Calculations on the Co-Al compound CoAl2 (I4/mmm, #139) (constrained to the RuAl2 lattice) with PBEsol yield a calculated VBM–CBM gap of 0.00 eV. Calculations on Zr3O (P6322) with LDA yield an electronic density of states near the Fermi level (within about 0.2 eV) of 0.751 states/eV per atom. With HSE06, we obtain for CuSn2Sb3 (copper tin antimonide) (Cm, #8) a calculated VBM–CBM gap of 0.00 eV. Calculations on HgInAs (mercury indium arsenide) (C2/m, #12) (under uniaxial strain of -1.2% in the [001] direction) with MGGAC yield a calculated VBM–CBM gap of 0.00 eV. With OFR2, we obtain for CaHfPb2O6 (calcium hafnium lead oxide) (F-43m, #216) a ΔEf of -2.11 eV per atom. Calculations on CdZn4S2Se3 (R3m, #160) (biaxial ε∥ = +1.2%, (0001) plane) with Stillinger-Weber (force field) yield a V/N of 23.0 Å³ per atom. Calculations on Ba2PbTe3 (barium lead telluride) (P-3m1, #164) (biaxial ε∥ = -2%, (0001) plane) with r2SCAN yield a reciprocal of the direction-averaged inverse hole effective mass of 0.651 mₑ, an E_strained − E_unstrained of 5.250 meV atom⁻¹ and an avg. in-plane stress (+ = tension) of -0.999 GPa. With PET-OMat-S (machine-learned potential), we obtain for Sn2Ge3Se2Te3 (Imm2, #44) (under uniaxial strain of +3% in the [001] direction) an E_strained − E_unstrained of 1.878 meV atom⁻¹ and a longitudinal stress in uniaxial tension (+) or compression (−) of 0.675 GPa. Calculations on HfTiTe4 (hafnium titanium telluride) (P2/c, #13) with r²SCAN+D3(BJ) yield a V/N of 28.9 Å³ per atom. Calculations on the Ta-Mn-Pd compound TaMnPd6 (P4/mmm, #123) (at 10 GPa) with r2SCAN yield a bulk modulus B0 of 239 GPa. Calculations on Rb3SbF6 (R3, #146) (biaxial ε∥ = -1%, (0001) plane) with HSE06 yield a calculated VBM–CBM gap of 5.65 eV. Calculations on LaNiSb (lanthanum nickel antimonide) (P63/mmc, #194) with PBEsol+DMFT yield a largest local d moment surviving at long times in the paramagnet of 0.051 Bohr magnetons, a max. d-shell μ_inst of 0.967 Bohr magnetons and a quasiparticle mass enhancement of 1.151. Calculations on Mo3Co2NiSi3 (molybdenum cobalt nickel silicide) (P3m1, #156) with PET-OMat-S (machine-learned potential) yield a single-crystal elastic constant C44 of 57.85 GPa, a νH of 0.396, a polycrystalline longitudinal elastic wave velocity vl of 5.750 km s⁻¹, an aggregate shear-wave velocity VS of 2.390 km s⁻¹ and a θD^el of 330.9 K. Calculations on CsRb2I3Br6 (C2/m, #12) with rSCAN yield a calculated lowest direct bandgap of 2.242 eV. With r2SCAN, we obtain for WTi2Se6 (tungsten titanium selenide) (P-31m, #162) a ΔEf of -0.84 eV per atom. With LDA, we obtain for LaTlInBiSe4 (P2/m, #10) (remark: doubtful: it includes the strain energy of another functional's geometry) a ΔEf of -0.80 eV per atom.